DFT results

Crystal; Symmetry; Method; Result
MgSc2TaS6; C2/m, monoclinic; r²SCAN+rVV10; "density 4.01 g/cm³; energy above competing phases 48 meV/atom; cohesive energy 5.47 eV/atom; states at Fermi level 0.21 per eV per atom"
HfNbSi2; P1, triclinic; DFT-r2SCAN; formation energy -0.65 eV per atom
PaPt3B2; Cmmm, orthorhombic; DFT-r2SCAN; bulk modulus 223 GPa
AcRhS3; Pnma, orthorhombic; r²SCAN+rVV10; formation energy -1.59 eV per atom
AuInMoS4; P21/c, monoclinic; r²SCAN+rVV10; formation energy -0.66 eV per atom
Sn4SiO10; P21, monoclinic; r²SCAN+rVV10; "density 6.22 g/cm³; cohesive energy 5.27 eV/atom"
Re4Os5B; P-3m1, trigonal; DFT-r2SCAN; magnetic moment 0.00 μB per atom
BaB2C2; I4/mcm, tetragonal; DFT-r2SCAN; "shear modulus 86 GPa; Young's modulus 210 GPa"